Computed values

compound & system & method & remark & result \\
\hline
dissociation of adsorbed CH3NH to adsorbed CH3 and NH on Si-terminated TiSi(210) (lattice constants b < c < a) & - & r2SCAN+rVV10//rev-vdW-DF2 & the same calculation in rev-vdW-DF2 missed its lab check & activation energy from the adsorbed reactant 1.44 eV \\
elementary step CHCHCC* → C2H2* + C2* on IrAl(110) with mixed Al/Ir termination & - & rev-vdW-DF2 & this method missed its lab check & activation energy from the adsorbed reactant 1.35 eV \\
bond-breaking step that turns adsorbed CH3NH into adsorbed CH3N plus hydrogen adatom on Co/Si-terminated CoSi2(110) & - & optB88-vdW//rev-vdW-DF2 & the same calculation in rev-vdW-DF2 missed its lab check & activation energy from the adsorbed reactant 1.13 eV \\
the reaction AlCl* → Al* + Cl* on Rh(111) & - & r2SCAN+rVV10//rev-vdW-DF2 & the same calculation in rev-vdW-DF2 missed its lab check; the slab's lower magnetic state isn't used & activation energy from the adsorbed reactant 0.95 eV; E_TS relative to the gas-phase reactant -2.91 eV \\
splitting of surface-bound C2H4 into 2 surface-bound CH2 fragments on aluminum-terminated RuAl(100) & - & RPBE//rev-vdW-DF2 & - & activation energy from the adsorbed reactant 2.22 eV; E_TS relative to the gas-phase reactant 1.72 eV \\
dissociation of adsorbed SiH2OC(CH3)(CHC(CH3)(O)) into acac* and SiH2* on Co(0001) & acac: acetylacetonate & optB88-vdW//rev-vdW-DF2 & the same calculation in rev-vdW-DF2 missed its lab check; the saddle has no imaginary mode on a rigid slab; the barrier may be far too high, as the path may not begin at the reactant's lowest pose & activation energy from the adsorbed reactant 0.74 eV \\
the reaction SiH2Cl* → SiH2* + Cl* on Ni/Si-terminated NiSi(111) & - & optB88-vdW//rev-vdW-DF2 & the same calculation in rev-vdW-DF2 missed its lab check & activation energy from the adsorbed reactant 0.46 eV \\
SiH3SiHSiH3* → SiH3SiH* + SiH3* on Si-terminated IrSi(011) (b < a < c) & - & rev-vdW-DF2 & this method missed its lab check; an adsorbate has partly split & activation energy from the adsorbed reactant 0.44 eV \\
cyclo[CH(CH2CH3)CH2CH2CH2CH2CH2]* → cyclo[C(CH2CH3)CH2CH2CH2CH2CH2]* + H* on Ru(10-15) & - & optB88-vdW//rev-vdW-DF2 & the same calculation in rev-vdW-DF2 missed its lab check & activation energy from the adsorbed reactant 0.71 eV; E_TS relative to the gas-phase reactant -0.50 eV \\
the reaction CHCHCHCHCCC* → CCHCHCHCCC* + H* on Mo(110) & - & r2SCAN+rVV10//rev-vdW-DF2 & the same calculation in rev-vdW-DF2 missed its lab check & activation energy from the adsorbed reactant 0.44 eV \\
the reaction CH3C(CH)NC(CH3)(O)O* → CH3C(CH)NC(CH3)O* + O* on Cu(111) & - & rev-vdW-DF2 & this method missed its lab check & activation energy from the adsorbed reactant 0.19 eV \\
elementary step CHOH* → CH* + OH* on Si-terminated RhSi(011) in the MnP structure (b < a < c setting) & - & optB88-vdW//rev-vdW-DF2 & the same calculation in rev-vdW-DF2 missed its lab check & activation energy from the adsorbed reactant 0.49 eV \\
decomposition of surface-bound Al(CH3)Cl to surface-bound AlCl and CH3 on aluminum-terminated Al3Ta(110) & - & rev-vdW-DF2 & this method missed its lab check; the saddle has no imaginary mode on a rigid slab & activation energy from the adsorbed reactant 0.75 eV \\
splitting of chemisorbed or physisorbed Al(CH3)2ClI into Al(CH3)ClI* + CH3* on aluminum-terminated θ-CuAl2(001) & - & optB88-vdW//rev-vdW-DF2 & the same calculation in rev-vdW-DF2 missed its lab check & activation energy from the adsorbed reactant 0.22 eV \\
C2H4(a) → 2 CH2(a) over Ir(111) & - & rev-vdW-DF2 & this method missed its lab check & activation energy from the adsorbed reactant 1.45 eV; E_TS relative to the gas-phase reactant 0.07 eV \\
SiClF3(ads) → SiF3(ads) + Cl(ads) on Ni-terminated δ-Ni2Si(100) (axes b < a < c) & - & RPBE//rev-vdW-DF2 & the reactant is unbound in this method, so this means little & activation energy from the adsorbed reactant 0.51 eV \\
the reaction ZrCp2* → Zr(cyclo[CCHCHCHCH])(Cp)* + H* on Si-terminated ZrSi2(021) (axes c < a < b) & - & r2SCAN+rVV10//rev-vdW-DF2 & the same calculation in rev-vdW-DF2 missed its lab check & activation energy from the adsorbed reactant 0.50 eV \\
elementary step CH3* + * → CH2* + H* on W(110) & - & RPBE//rev-vdW-DF2 & - & activation energy from the adsorbed reactant 0.62 eV \\
reaction Ti(CH3NCH2)(N(CH3)2)2(Cp)* → Ti(N(CH3)2)2(Cp)* + CH3NCH2* on Al-terminated γ-TiAl(110) & - & optB88-vdW//rev-vdW-DF2 & the same calculation in rev-vdW-DF2 missed its lab check; the program warned about an electronic state & activation energy from the adsorbed reactant 0.41 eV \\
Mo(NH2)Br2* → MoBr2* + NH2* on the Mo/N-terminated β-Mo2N(001) surface & - & r2SCAN+rVV10//rev-vdW-DF2 & the same calculation in rev-vdW-DF2 missed its lab check & activation energy from the adsorbed reactant 0.64 eV \\
the reaction AlClF* → AlCl* + F* on Al/Ni-terminated NiAl(110) & - & rev-vdW-DF2 & this method missed its lab check & activation energy from the adsorbed reactant 0.79 eV \\
reaction cyclo[CH(SiCl)CHCHCHCH]* → cyclo[CH(Si)CHCHCHCH]* + Cl* on Mo/Si-terminated tetragonal MoSi2(110) & - & r2SCAN+rVV10//rev-vdW-DF2 & the same calculation in rev-vdW-DF2 missed its lab check; the saddle is mainly another motion than the bond's breaking & activation energy from the adsorbed reactant 0.75 eV \\
cleavage of hydrogen from surface-bound CH3CHCH, with CH2CHCH and H both staying adsorbed, on NiSi2(111) terminated by silicon & - & rev-vdW-DF2 & this method missed its lab check & activation energy from the adsorbed reactant 1.08 eV \\
the reaction chain-C6* → 2 CCC* on Co/Si-terminated CoSi(100) & chain-C6: a chain of bare carbon atoms & rev-vdW-DF2 & this method missed its lab check; the barrier may be far too high, as the path may not begin at the reactant's lowest pose & activation energy from the adsorbed reactant 1.67 eV \\
the reaction chain-C6* → CCCCC* + C* on Al-terminated Al3Ti(110) & chain-C6: a chain of bare carbon atoms & RPBE//rev-vdW-DF2 & the barrier may be too low, as DFT didn't follow the whole path & activation energy from the adsorbed reactant 1.35 eV \\
surface step cyclo[CH2CH2CH2CH2CHCH]* → cyclo[CH2CH2CH2CHCHCH]* + H* on the Si-terminated C54-TiSi2(111) surface & - & RPBE//rev-vdW-DF2 & the reactant is unbound in this method, so this means little & activation energy from the adsorbed reactant 1.02 eV \\
elementary step CHOH* + * → HCO* + H* on Pt(111) & - & r2SCAN+rVV10//rev-vdW-DF2 & the same calculation in rev-vdW-DF2 missed its lab check & activation energy from the adsorbed reactant 0.32 eV \\
bond-breaking step that turns adsorbed CHNH2 into adsorbed CNH2 plus hydrogen adatom on Al/Rh-terminated RhAl(110) & - & RPBE//rev-vdW-DF2 & - & activation energy from the adsorbed reactant 0.76 eV \\
the reaction Pt(CH3)(CO)2* → Pt(CH3)(CO)* + CO* on Si-terminated PtSi(011) (axes b < a < c) & - & r2SCAN+rVV10//rev-vdW-DF2 & the same calculation in rev-vdW-DF2 missed its lab check & activation energy from the adsorbed reactant 0.27 eV \\
the reaction CH3CH(CH2)NC(CH3)NCH(CH3)CH3* → CH3CH(CH)NC(CH3)NCH(CH3)CH3* + H* on Al/Co-terminated CoAl(110) & - & r2SCAN+rVV10//rev-vdW-DF2 & the same calculation in rev-vdW-DF2 missed its lab check; the program warned about an electronic state; the slab's lower magnetic state isn't used & activation energy from the adsorbed reactant 0.39 eV \\
Ta(NH3)Br2* → Ta(HBr)(NH2)Br* on the N-terminated ε-TaN(10-11) surface & - & r2SCAN+rVV10//rev-vdW-DF2 & the same calculation in rev-vdW-DF2 missed its lab check; a lower path, on which other bonds change too, may exist; the barrier may be too low, as DFT didn't follow the whole path & activation energy from the adsorbed reactant 2.26 eV \\
bond scission of adsorbed WO(OH)Cl2 that gives WOCl2* and OH* on Si-terminated WSi2(112) with the tetragonal crystal structure & - & rev-vdW-DF2 & this method missed its lab check; the surface itself rearranges & activation energy from the adsorbed reactant 0.10 eV \\